Relaxed structures from a DFT study of As on Ga's site next to N on As's site in GaAs (F-43m)

They can include metastable forms, forms that only their symmetry keeps from distorting, and reference structures, such as a clean host or a free molecule. Many lattices were held, and may come from another functional. Learned potentials proposed many of the starting structures, and made any amorphous part.

A supercell with the defect (32 As, 31 Ga and 1 N atoms), relaxed in r2SCAN:
64
Lattice="0 0 -11.3358 11.3362 0 0 0 -11.3362 0" pbc="T T T"
Ga 2.857 -8.471 -11.3
Ga 0.032 -5.635 -11.303
As 7.198 -9.897 -10.027
As 9.93 -1.292 -10.025
As 1.433 -9.887 -9.903
As 4.293 -7.07 -9.9
As 9.963 -7.069 -9.905
As 1.431 -4.201 -9.904
As 7.114 -4.244 -9.935
As 4.264 -1.391 -9.946
Ga 2.832 -11.322 -8.503
Ga 0.036 -8.471 -8.478
Ga 5.73 -8.523 -8.546
Ga 2.838 -5.655 -8.497
Ga 8.521 -5.683 -8.5
Ga 5.649 -2.85 -8.543
Ga 11.314 -2.758 -8.549
Ga 8.489 0.001 -8.533
As 4.254 -9.904 -7.082
As 9.917 -9.918 -7.104
As 7.111 -7.125 -7.071
As 4.252 -4.253 -7.084
As 9.94 -4.254 -7.099
As 1.389 -1.391 -7.072
As 7.069 -1.435 -7.131
As 1.435 -7.07 -7.043
Ga 5.647 -5.721 -5.689
Ga 8.433 -2.902 -5.729
Ga 2.793 -2.85 -5.687
Ga 5.628 -0.061 -5.708
Ga 11.303 -11.304 -5.64
Ga 2.79 -8.523 -5.606
Ga 8.545 -8.529 -5.627
Ga 11.326 -5.7 -5.607
As 7.074 -10.014 -4.263
As 7.064 -4.311 -4.272
As 9.833 -1.475 -4.309
As 4.205 -1.434 -4.267
As 4.265 -7.125 -4.225
As 1.401 -4.244 -4.222
As 1.309 -9.897 -4.138
As 9.955 -7.175 -4.139
Ga 5.607 -2.902 -2.904
As 8.583 -11.319 -2.752
Ga 5.709 -8.529 -2.792
Ga 2.836 -5.683 -2.815
Ga 8.498 -5.7 -2.839
Ga 11.311 -2.804 -2.807
Ga 2.803 0.001 -2.847
Ga 11.205 -8.62 -2.472
As 7.026 -1.475 -1.503
As 4.232 -9.918 -1.419
As 7.197 -7.175 -1.382
As 1.431 -7.069 -1.373
As 4.237 -4.254 -1.396
As 9.919 -4.265 -1.417
As 1.311 -1.292 -1.406
N 10.249 -9.554 -1.088
Ga 11.191 -10.963 -0.146
Ga 8.865 -8.62 -0.131
Ga 5.695 -11.305 -0.033
Ga 5.729 -5.7 -0.011
Ga 2.786 -2.758 -0.021
Ga 8.529 -2.804 -0.025

A supercell with the defect (32 As, 31 Ga and 1 N atoms), relaxed in HSE06:
64
Lattice="0 0 -11.3358 11.3362 0 0 0 -11.3362 0" pbc="T T T"
Ga 2.858 -8.471 -11.299
Ga 0.034 -5.638 -11.302
As 7.201 -9.894 -10.029
As 9.934 -1.29 -10.026
As 1.434 -9.887 -9.902
As 4.294 -7.069 -9.901
As 9.961 -7.068 -9.903
As 1.432 -4.201 -9.904
As 7.113 -4.241 -9.94
As 4.265 -1.39 -9.949
Ga 2.832 -11.324 -8.504
Ga 0.036 -8.471 -8.478
Ga 5.73 -8.524 -8.547
Ga 2.839 -5.657 -8.497
Ga 8.517 -5.681 -8.501
Ga 5.65 -2.85 -8.544
Ga 11.314 -2.758 -8.549
Ga 8.49 0 -8.535
As 4.252 -9.903 -7.084
As 9.917 -9.918 -7.104
As 7.111 -7.126 -7.07
As 4.252 -4.252 -7.084
As 9.939 -4.254 -7.098
As 1.387 -1.39 -7.07
As 7.068 -1.433 -7.133
As 1.435 -7.069 -7.042
Ga 5.647 -5.721 -5.689
Ga 8.43 -2.901 -5.729
Ga 2.792 -2.85 -5.686
Ga 5.626 -0.06 -5.71
Ga 11.302 -11.303 -5.636
Ga 2.789 -8.524 -5.606
Ga 8.546 -8.532 -5.625
Ga 11.324 -5.701 -5.608
As 7.075 -10.022 -4.261
As 7.064 -4.312 -4.272
As 9.825 -1.472 -4.303
As 4.203 -1.433 -4.268
As 4.266 -7.126 -4.225
As 1.396 -4.241 -4.223
As 1.307 -9.894 -4.135
As 9.957 -7.178 -4.136
Ga 5.607 -2.901 -2.906
As 8.574 -11.327 -2.762
Ga 5.711 -8.532 -2.79
Ga 2.835 -5.681 -2.819
Ga 8.498 -5.702 -2.838
Ga 11.31 -2.802 -2.802
Ga 2.801 0 -2.846
Ga 11.202 -8.625 -2.462
As 7.033 -1.472 -1.511
As 4.232 -9.918 -1.419
As 7.2 -7.178 -1.38
As 1.433 -7.068 -1.375
As 4.237 -4.254 -1.397
As 9.92 -4.267 -1.416
As 1.31 -1.29 -1.402
N 10.254 -9.551 -1.082
Ga 11.19 -10.955 -0.147
Ga 8.875 -8.625 -0.134
Ga 5.7 -11.303 -0.034
Ga 5.728 -5.701 -0.013
Ga 2.786 -2.759 -0.022
Ga 8.534 -2.802 -0.026

A supercell with the defect (32 As, 31 Ga and 1 N atoms), relaxed in PBEsol:
64
Lattice="0 0 -11.3358 11.3362 0 0 0 -11.3362 0" pbc="T T T"
Ga 2.856 -8.472 -11.3
Ga 0.032 -5.633 -11.303
As 7.199 -9.893 -10.031
As 9.931 -1.289 -10.028
As 1.427 -9.891 -9.909
As 4.292 -7.07 -9.9
As 9.962 -7.075 -9.913
As 1.431 -4.199 -9.904
As 7.117 -4.244 -9.932
As 4.266 -1.391 -9.948
Ga 2.833 -11.329 -8.503
Ga 8.49 -11.333 -8.534
Ga 0.036 -8.472 -8.48
Ga 5.73 -8.523 -8.546
Ga 2.838 -5.655 -8.498
Ga 8.52 -5.688 -8.5
Ga 5.651 -2.849 -8.541
Ga 11.314 -2.757 -8.55
As 4.255 -9.903 -7.081
As 9.916 -9.915 -7.106
As 7.112 -7.128 -7.069
As 4.252 -4.251 -7.084
As 9.941 -4.254 -7.101
As 1.388 -1.391 -7.07
As 7.071 -1.432 -7.131
As 1.436 -7.07 -7.045
Ga 5.646 -5.72 -5.69
Ga 8.434 -2.9 -5.727
Ga 2.795 -2.848 -5.685
Ga 5.636 -0.057 -5.7
Ga 11.301 -11.305 -5.639
Ga 2.79 -8.523 -5.606
Ga 8.546 -8.529 -5.621
Ga 11.33 -5.696 -5.609
As 7.065 -4.313 -4.271
As 9.837 -1.472 -4.31
As 4.205 -1.431 -4.265
As 7.089 -10.014 -4.247
As 4.267 -7.127 -4.225
As 1.404 -4.243 -4.219
As 1.305 -9.893 -4.137
As 9.962 -7.173 -4.14
Ga 5.609 -2.901 -2.902
Ga 2.802 -11.333 -2.846
Ga 5.715 -8.529 -2.79
Ga 2.836 -5.688 -2.816
Ga 8.5 -5.7 -2.836
Ga 11.311 -2.802 -2.81
As 8.619 -11.307 -2.715
Ga 11.197 -8.625 -2.475
As 7.025 -1.472 -1.499
As 4.23 -9.915 -1.42
As 7.197 -7.173 -1.375
As 1.423 -7.074 -1.374
As 4.235 -4.254 -1.395
As 9.919 -4.263 -1.417
As 1.308 -1.289 -1.405
N 10.205 -9.587 -1.131
Ga 11.181 -10.964 -0.155
Ga 8.861 -8.626 -0.139
Ga 5.696 -11.305 -0.035
Ga 5.727 -5.696 -0.006
Ga 2.786 -2.757 -0.022
Ga 8.526 -2.802 -0.025

A supercell with the defect (32 As, 31 Ga and 1 N atoms), relaxed in RPBE:
64
Lattice="0 0 -11.3358 11.3362 0 0 0 -11.3362 0" pbc="T T T"
Ga 2.856 -8.472 -11.299
Ga 0.03 -5.629 -11.305
As 7.196 -9.89 -10.033
As 4.266 -1.389 -9.95
As 9.932 -1.29 -10.03
As 1.429 -9.896 -9.907
As 4.293 -7.069 -9.899
As 9.96 -7.072 -9.911
As 1.432 -4.197 -9.904
As 7.118 -4.244 -9.931
Ga 11.31 -2.754 -8.552
Ga 2.837 -11.331 -8.499
Ga 8.488 -11.333 -8.535
Ga 0.037 -8.472 -8.48
Ga 5.731 -8.525 -8.546
Ga 2.836 -5.655 -8.5
Ga 8.518 -5.687 -8.495
Ga 5.648 -2.85 -8.544
As 4.259 -9.902 -7.077
As 9.915 -9.915 -7.108
As 7.114 -7.131 -7.066
As 4.252 -4.252 -7.084
As 9.945 -4.253 -7.099
As 1.385 -1.39 -7.069
As 7.069 -1.431 -7.133
As 1.437 -7.069 -7.043
Ga 5.644 -5.723 -5.692
Ga 8.431 -2.901 -5.729
Ga 2.792 -2.85 -5.688
Ga 5.641 -0.056 -5.695
Ga 11.299 -11.304 -5.639
Ga 2.79 -8.525 -5.605
Ga 8.546 -8.532 -5.617
Ga 11.328 -5.696 -5.608
As 7.063 -4.315 -4.273
As 9.832 -1.468 -4.308
As 4.203 -1.431 -4.267
As 7.101 -10.023 -4.235
As 4.27 -7.131 -4.222
As 1.405 -4.244 -4.218
As 1.303 -9.89 -4.14
As 9.963 -7.173 -4.14
Ga 5.607 -2.901 -2.905
Ga 2.8 -11.333 -2.848
Ga 5.719 -8.532 -2.79
Ga 2.841 -5.687 -2.818
Ga 8.498 -5.7 -2.838
Ga 11.31 -2.8 -2.814
As 8.636 -11.302 -2.7
Ga 11.2 -8.621 -2.483
As 7.028 -1.468 -1.505
As 4.229 -9.915 -1.421
As 7.196 -7.172 -1.373
As 1.425 -7.071 -1.376
As 4.237 -4.253 -1.391
As 9.917 -4.262 -1.419
As 1.306 -1.29 -1.404
N 10.191 -9.6 -1.145
Ga 11.183 -10.972 -0.153
Ga 8.853 -8.621 -0.136
Ga 5.697 -11.304 -0.037
Ga 5.728 -5.696 -0.008
Ga 2.784 -2.754 -0.026
Ga 8.522 -2.8 -0.027
